Computed values

| compound | system | functional | remark | result |
|---|---|---|---|---|
| free-standing (112) slab of tetragonal (P42/nmc) Hf0.5Zr0.5O2 with 8 cation layers | Miller indices referred to a 3.6 × 3.6 × 5.2 Å cell, alternating Hf and Zr planes, 1 H2O adsorbed per 37 Å² cell on each surface | one-shot HSE06 on r²SCAN+rVV10 orbitals and geometries | this method missed its lab check; it may have no barrier to the lower form; sensitive to the arrangement of H; only metastable; the k-mesh can miss a band edge | ionisation energy from the bulk band edge (face with the higher vacuum level) 8.70 eV; ionisation potential from the bulk valence band maximum at the lower-vacuum-level face 8.49 eV |
| m-ZrO2 (110) slab in vacuum (P21/c, 8 cation layers) | surface peroxide formed by adding 3 O to each face of the 39 Å² cell | one-shot HSE06 on r²SCAN+rVV10 orbitals and geometries | this method missed its lab check; the k-mesh can miss a band edge | ionisation energy I from bulk Ev (mean of top and bottom faces) 8.62 eV |
| vacuum-separated HfO2 (111) slab containing 3 cation planes and constructed from the non-centrosymmetric orthorhombic structure (space group Pca2_1) | polar axis [001], adsorbed species: OH⁻ (positive face) and H⁺ (negative face), 1 each per 45 Å² | one-shot HSE06 on r²SCAN+rVV10 orbitals and geometries | this method missed its lab check; sensitive to the arrangement of H; the k-mesh can miss a band edge | IE from the bulk valence band edge (P⁺ face) 7.78 eV; ionisation energy from the bulk band edge (polarisation's negative face) 7.40 eV |